First-principles data

YInO3 (yttrium indate) (space group R32) was studied in MACE-MPA-0+D3(BJ) (machine-learned potential), where its minimum optical phonon frequency ω_min at the Γ point (imaginary modes negative) equals 127.4 1/cm.
Mo3Se2Te6W (space group P-6m2) was studied in rev-vdW-DF2, where its minimum optical phonon frequency ω_min at the Γ point (imaginary modes negative) equals 15.63 1/cm.
Within PET-MAD-S 1.6 (machine-learned potential), AsAuGaP (space group Pm) is found to have a minimum optical phonon frequency ω_min at the Γ point (imaginary modes negative) of 35.40 1/cm.
CoPdSn4 (space group P4/mmm) was studied in GGA-PBEsol, where its minimum optical phonon frequency ω_min at the Γ point (imaginary modes negative) equals 75.59 1/cm.
SrO2 (strontium dioxide) (space group I4/mmm) was studied in MACE-MPA-0 (machine-learned potential), where its minimum optical phonon frequency ω_min at the Γ point (imaginary modes negative) equals 98.51 1/cm.
MoS8Sn3 (space group R-3m) was studied in PW91, where its minimum optical phonon frequency ω_min at the Γ point (imaginary modes negative) equals -69.63 1/cm.
SrSi2 (strontium disilicide) (space group P4_132) was studied in r²SCAN, where its minimum optical phonon frequency ω_min at the Γ point (imaginary modes negative) equals 66.56 1/cm.
Within SevenNet-l3i5+D3(BJ) (machine-learned potential), HfTiCl8 (space group P2) is found to have a minimum optical phonon frequency ω_min at the Γ point (imaginary modes negative) of 43.98 1/cm.
Al4AsP3 (space group I-42m) was studied in rSCAN, where its minimum optical phonon frequency ω_min at the Γ point (imaginary modes negative) equals 137.0 1/cm.
AlB5Sb6 (space group P-62m) was studied in rVV10, where its minimum optical phonon frequency ω_min at the Γ point (imaginary modes negative) equals -165.4 1/cm.
BaO7SnTi2 (space group Imma) was studied in rigid-ion Morse (force field), where its minimum optical phonon frequency ω_min at the Γ point (imaginary modes negative) equals -50.60 1/cm.
LiMg7 (space group P-6m2) (+0.5% biaxial strain in the (0001) plane) was studied in GGA-PBEsol, where its minimum optical phonon frequency ω_min at the Γ point (imaginary modes negative) equals 99.63 1/cm.
Within GGA-PBEsol, SC16 copper monobromide (at 2 GPa) is found to have a minimum optical phonon frequency ω_min at the Γ point (imaginary modes negative) of 54.43 1/cm.
HgGeSeTe (space group P4/mmm) was studied in LDA, where its minimum optical phonon frequency ω_min at the Γ point (imaginary modes negative) equals -126.1 1/cm.
Si8Sr5Zr3 (space group C2) was studied in SevenNet-0 (machine-learned potential), where its minimum optical phonon frequency ω_min at the Γ point (imaginary modes negative) equals 71.55 1/cm.
Al2Mg (space group Fd-3m) (-0.75% biaxial strain in the (001) plane) was studied in MACE-MPA-0 (machine-learned potential), where its minimum optical phonon frequency ω_min at the Γ point (imaginary modes negative) equals 112.0 1/cm.
Within SevenNet-l3i5 (machine-learned potential), PbTe2Zn (space group R-3m) is found to have a minimum optical phonon frequency ω_min at the Γ point (imaginary modes negative) of -59.60 1/cm.
WMoSe4 (space group Pmma) (-0.5% biaxial strain in the (001) plane) was studied in PBE+D3(BJ), where its minimum optical phonon frequency ω_min at the Γ point (imaginary modes negative) equals 29.08 1/cm.
Within MACE-MPA-0 (machine-learned potential), PbGeO3 (lead metagermanate) (space group R32) is found to have a minimum optical phonon frequency ω_min at the Γ point (imaginary modes negative) of -36.42 1/cm.
NaO4I (space group I41/a) (+2.4% uniaxial strain along [110]) was studied in LDA, where its minimum optical phonon frequency ω_min at the Γ point (imaginary modes negative) equals 95.31 1/cm.
Within SevenNet-l3i5 (machine-learned potential), HfSiO4 (hafnium(IV) silicate) (space group F-43m) (+1% biaxial strain in the (001) plane) is found to have a minimum optical phonon frequency ω_min at the Γ point (imaginary modes negative) of 51.79 1/cm.
wurtzite cadmium monosulfide (space group P6_3mc) (at 3 GPa) was studied in GGA-PBE, where its minimum optical phonon frequency ω_min at the Γ point (imaginary modes negative) equals 38.49 1/cm.
Within PET-MAD-S 1.6 (machine-learned potential), GeSiTiZr (space group Pm) is found to have a minimum optical phonon frequency ω_min at the Γ point (imaginary modes negative) of 120.7 1/cm.
Within GFN1-xTB (tight binding), GeSi3 (space group P-4m2) is found to have a minimum optical phonon frequency ω_min at the Γ point (imaginary modes negative) of 101.0 1/cm.